Calculated properties

When the (100) face of NbPd8 intermetallic (space group I4/mmm, #139) (d_slab = 4.1 Å) is calculated with r2SCAN, the surface energy γ is 1.95 J m⁻².
When the (10-10) face of MnAl5 intermetallic (space group P-62m, #189) (d_slab = 8.1 Å) is calculated with r2SCAN+rVV10, the surface energy γ is 1.58 J m⁻².